Calculated properties

cubic MgCdIn₄Se₈ [F4̄3m] by HSE06 => theoretical smallest valence-to-conduction band separation at the same k-point 1.44 eV
hexagonal NaLaS₂ [P6₃/mmc] by r2SCAN => theoretical smallest valence-to-conduction band separation at the same k-point 2.93 eV
orthorhombic Ca₄Ti₃O₁₀ [Pbca] by HSE06 => theoretical smallest valence-to-conduction band separation at the same k-point 4.05 eV
orthorhombic NaIO₃ [Pnma] by HSE06 => theoretical smallest valence-to-conduction band separation at the same k-point 5.36 eV